Computed values

formula & space group & system & theory & result \\
\hline
Ni3InSnS2 & R-3m & neutral In vacancy, 28-atom cell & OFR2 & density of states within about 0.4 eV of the Fermi level 0.474 states/eV per atom \\
layered perovskite Sr2RuO4 & I4/mmm & (100) surface, 3.8 Å film & r2SCAN & work function 2.97 eV \\
BaCaLa & P4/nmm & (100) surface, 5.9 Å film & r2SCAN+SOC & work function 2.60 eV \\
MAX-phase Ti$_2$GaN & - & Ti-site Mo, 1-in-16 replacement & PET-OMat-S (machine-learned potential) & substitution energy 1.63 eV \\